Simulation summary

Within Boltzmann equation in the hybrid HSE06, VTaO4 [I41md] (remark: without scattering by spins) is found to have a ratio of the best direction's lattice thermal conductivity to the worst's at 300 K by the Boltzmann equation in HSE06 of 1.05, a lattice thermal conductivity in its worst direction at 300 K by the Boltzmann equation in HSE06 of 12.22 W/(m K) and a mean lattice thermal conductivity in HSE06 at 300 K of 12.66 W/(m K).
Within r2SCANh, chalcopyrite-type LiPN2 is found to have a computed least direct gap of 6.01 eV, a density of 2.97 g/cm³ and an energy above competing phases of -215 meV/atom.
TiSnO4 [P-421m] was studied in HSE06, where its magnetic moment equals 0.0 μB per atom.
Within PBEsol, SnPtLa [P-62m] is found to have a density of 10.83 g/cm³, an energy above competing phases of -85 meV/atom and a states at Fermi level of 0.28 per eV per atom.
Within r2SCAN+rVV10, C6O2N4F6 [P21/c] is found to have a volume of 12 Å³ per atom.
Within r²SCAN, AlInSb2 [R3m] is found to have a computed band gap of 0.9 eV.
CrLiP2O7 [C2] was studied in HSE06, on the structure from r2SCAN+U, where its electronic permittivity equals 3.06.
Within r²SCAN, the (21-31) Al6Zn3Ca2 surface [P-62m] is found to have a surface energy of 1.1 J/m².
Within HSE06, Zn2MgP2 [P-3m1] is found to have a computed band gap of 1.2 eV.
Within Boltzmann equation in r2SCAN, chalcopyrite CuBS2 is found to have a share of the lattice thermal conductivity that is tunnelling between modes in r2SCAN at 300 K of 1.93 %, a ratio of the best direction's lattice thermal conductivity to the worst's at 300 K by the Boltzmann equation in r2SCAN of 1.17, a lattice thermal conductivity in its worst direction at 300 K by the Boltzmann equation in r2SCAN of 11.00 W/(m K), a mean width of the phonons, as a share of their frequency, in r2SCAN at 300 K of 1.6 % and a mean lattice thermal conductivity at 300 K by the Boltzmann equation in r2SCAN of 11.61 W/(m K).
Within rev-vdW-DF2, AlPrSi [I41md] is found to have a density of 4.97 g/cm³, an energy above competing phases of -62 meV/atom and a states at Fermi level of 0.06 per eV per atom.
Within r²SCAN, KSr2TaO5 [I4/mcm] is found to have a shear modulus of 34 GPa and a Young's modulus of 84 GPa.
Mn3Se2S4 [P3m1] was studied in r²SCAN (remark: the magnetic order is undecided), where its magnetic moment equals 1.0 μB per atom.
Within r²SCAN, the (10-11) CrScC2 surface [P63/mmc] is found to have a surface energy of 2.2 J/m².
Within r²SCAN, η-carbide Mn3Mo3C is found to have a magnetic moment of 0.4 μB per atom.
Within r2SCAN+rVV10, the (110) surface of Ag2CuSbTe4 [I-42m] is found to have a surface energy of 0.4 J/m².